Formula & Space group & System & Functional & Remark & Result \\
\hline
Li₂CaAg₂As₂ & R-3m, rhombohedral & (10-11) surface plane, 7.5 Å slab & r²SCAN & - & mean distance to the closest neighbouring atom 2.611 Å; film thickness t from the outermost nuclear positions 6.647 Å; smallest interatomic separation 2.480 Å \\
MgPdGa & Pnma & (100) surface, 5.8 Å film & r²SCAN & - & mean distance to the closest neighbouring atom 2.626 Å; film thickness t from the outermost nuclear positions 4.884 Å; smallest interatomic separation 2.549 Å \\
TaCu₅ & P4/mmm, tetragonal & (110) surface plane, 3.8 Å slab & r²SCAN & - & mean distance to the closest neighbouring atom 2.443 Å; film thickness t from the outermost nuclear positions 1.873 Å; smallest interatomic separation 2.404 Å \\
Cs₂CaCdI₆ & P-3m1, trigonal & (10-10) surface plane, 14.3 Å slab & HSE & - & mean distance to the closest neighbouring atom 3.224 Å; film thickness t from the outermost nuclear positions 12.24 Å; smallest interatomic separation 2.952 Å \\
Zr₆MoAg & C2/m, monoclinic & (100) surface plane, 4.7 Å slab & r²SCAN & - & mean distance to the closest neighbouring atom 2.803 Å; film thickness t from the outermost nuclear positions 3.072 Å; smallest interatomic separation 2.648 Å \\
Ni4ZnO5 & C2/m & (100) surface, 12.8 Å film & GGA-PBEsol & not the ground state; doubtful & mean distance to the closest neighbouring atom 1.927 Å; film thickness t from the outermost nuclear positions 12.37 Å; smallest interatomic separation 1.787 Å \\
PtB & I4/mmm, tetragonal & (100) surface plane, 3.8 Å slab & r²SCAN & - & mean distance to the closest neighbouring atom 1.851 Å; film thickness t from the outermost nuclear positions 1.871 Å; smallest interatomic separation 1.649 Å \\
Zr5Ru & P4/mmm & (110) surface, 4.6 Å film & r²SCAN & - & mean distance to the closest neighbouring atom 2.786 Å; film thickness t from the outermost nuclear positions 2.243 Å; smallest interatomic separation 2.606 Å \\
BaSrMgPd & R3m & (11-20) surface, 9.1 Å film & r²SCAN & - & mean distance to the closest neighbouring atom 2.881 Å; film thickness t from the outermost nuclear positions 7.614 Å; smallest interatomic separation 2.544 Å \\
Au₃InSb₂ & I4/mmm, tetragonal & (110) surface plane, 5.6 Å slab & r²SCAN & - & mean distance to the closest neighbouring atom 2.739 Å; film thickness t from the outermost nuclear positions 2.999 Å; smallest interatomic separation 2.720 Å \\
Ta₈Pd & - & film with its surfaces parallel to the (100) planes, ca. 10 Å thick, outermost tantalum exchanged for titanium & GGA-PBEsol & - & mean distance to the closest neighbouring atom 2.741 Å; thickness between the outermost atoms 7.783 Å; substituent–host NN distance in the slab 2.683 Å \\
PdGeSe₄ & P2/m, monoclinic & 2D sheet, 1L & rVV10 & - & mean distance to the closest neighbouring atom 2.557 Å; thickness between the outermost atoms 2.973 Å; a-axis length 3.697 Å; unit cell dimension b 6.390 Å \\
Sc₄Zr₅ & I4/mmm, tetragonal & (100) surface plane, 9.5 Å slab & r²SCAN & - & mean distance to the closest neighbouring atom 3.081 Å; film thickness t from the outermost nuclear positions 8.087 Å; smallest interatomic separation 2.948 Å \\
TaCu & P4/nmm, tetragonal & (101) surface plane, 10.4 Å slab & r²SCAN & - & mean distance to the closest neighbouring atom 2.594 Å; film thickness t from the outermost nuclear positions 9.420 Å; smallest interatomic separation 2.449 Å \\
Pb₃Sn₂S₄Se & I4mm, tetragonal & (100) surface plane, 4.2 Å slab & HSE & - & mean distance to the closest neighbouring atom 2.680 Å; film thickness t from the outermost nuclear positions 2.353 Å; smallest interatomic separation 2.641 Å \\
RhPtNiGa & F-43m, cubic & (110) surface plane, 4.2 Å slab & GGA-PBEsol & - & mean distance to the closest neighbouring atom 2.526 Å; film thickness t from the outermost nuclear positions 2.402 Å; smallest interatomic separation 2.499 Å \\
CaLa₂Ir & R-3m, rhombohedral & (11-20) surface plane, 4.1 Å slab & GGA-PBEsol & - & mean distance to the closest neighbouring atom 2.982 Å; film thickness t from the outermost nuclear positions 1.959 Å; smallest interatomic separation 2.669 Å \\
Pb₄SnSe₂Te₃ & Imm2, orthorhombic & (010) surface plane, 6.3 Å slab & HSE & - & mean distance to the closest neighbouring atom 2.892 Å; film thickness t from the outermost nuclear positions 3.732 Å; smallest interatomic separation 2.683 Å \\
Sc3AuIn2 & P4/mmm & (101) surface, 12.7 Å film & r²SCAN & - & mean distance to the closest neighbouring atom 2.912 Å; film thickness t from the outermost nuclear positions 11.89 Å; smallest interatomic separation 2.727 Å \\
Au₂In₆Sn & P-3m1, trigonal & (10-10) surface plane, 8.0 Å slab & r²SCAN & - & mean distance to the closest neighbouring atom 2.821 Å; film thickness t from the outermost nuclear positions 6.546 Å; smallest interatomic separation 2.684 Å \\
BaCaAsF & - & film with its surfaces parallel to the (101) planes, about 8 Å thick, orientation given in the ordered crystal's axes, with cadmium in place of the outermost calcium & GGA-PBEsol & - & mean distance to the closest neighbouring atom 2.656 Å; thickness between the outermost atoms 7.483 Å; substituent–host NN distance in the slab 2.722 Å \\
CoTiO3 & R-3 & (0001) surface, 9.2 Å film & GGA-PBEsol & - & mean distance to the closest neighbouring atom 1.879 Å; film thickness t from the outermost nuclear positions 7.524 Å; smallest interatomic separation 1.823 Å \\
MgZrNi₂ & Fm-3m, cubic & (110) surface plane, 8.7 Å slab & r²SCAN & - & mean distance to the closest neighbouring atom 2.574 Å; film thickness t from the outermost nuclear positions 6.844 Å; smallest interatomic separation 2.528 Å \\
SrHfP₂ & R3m, rhombohedral & (11-20) surface plane, 11.5 Å slab & r²SCAN & - & mean distance to the closest neighbouring atom 2.639 Å; film thickness t from the outermost nuclear positions 10.31 Å; smallest interatomic separation 2.450 Å \\
Zr₂Ti₂BiSb & I4mm, tetragonal & (100) surface plane, 6.0 Å slab & r²SCAN & - & mean distance to the closest neighbouring atom 2.828 Å; film thickness t from the outermost nuclear positions 4.511 Å; smallest interatomic separation 2.645 Å \\
AmOCl & P4/nmm, tetragonal & (100) surface plane, 3.9 Å slab & GGA-PBEsol & - & mean distance to the closest neighbouring atom 2.404 Å; film thickness t from the outermost nuclear positions 2.998 Å; smallest interatomic separation 2.181 Å \\
SrZn₂Al₅ & Immm, orthorhombic & (010) surface plane, 14.6 Å slab & r²SCAN & - & mean distance to the closest neighbouring atom 2.639 Å; film thickness t from the outermost nuclear positions 13.55 Å; smallest interatomic separation 2.511 Å \\
SrMnNiGe₂ & I-4m2, tetragonal & (100) surface plane, 8.3 Å slab & GGA-PBEsol & - & mean distance to the closest neighbouring atom 2.497 Å; film thickness t from the outermost nuclear positions 6.410 Å; smallest interatomic separation 2.293 Å \\
Janus SnSSe & - & 2D sheet, 1L & r2SCAN+D3(BJ) & - & mean distance to the closest neighbouring atom 2.627 Å; thickness between the outermost atoms 3.042 Å; a-axis length 3.740 Å \\
La₃NPSb & P2₁/m, monoclinic & (010) surface plane, 12.9 Å slab & r²SCAN & - & mean distance to the closest neighbouring atom 2.575 Å; film thickness t from the outermost nuclear positions 10.72 Å; smallest interatomic separation 2.145 Å \\
MgC₂ & P4₂/mnm, tetragonal & (110) surface plane, 11.1 Å slab & HSE & - & mean distance to the closest neighbouring atom 1.550 Å; film thickness t from the outermost nuclear positions 9.599 Å; smallest interatomic separation 1.242 Å \\
Nb₂RhAu₂ & Immm, orthorhombic & (001) surface plane, 14.3 Å slab & r²SCAN & - & mean distance to the closest neighbouring atom 2.757 Å; film thickness t from the outermost nuclear positions 12.88 Å; smallest interatomic separation 2.645 Å \\